Computed values

A freestanding sheet of ZrPtSe3Te (under an in-plane biaxial strain of -1%) was studied in PBE, where its mean density of states in a window of roughly ±0.2 eV centred on EF equals 0.258 states/eV per atom.

Within rev-vdW-DF2, vanadium tungsten selenide (VWSe4) (space group P-6m2, hexagonal) is found to have a mean density of states in a window of roughly ±0.2 eV centred on EF of 0.274 states/eV per atom, a degree of spin polarisation around EF of -27.87 % and a largest on-site spin moment of 0.837 μ_B.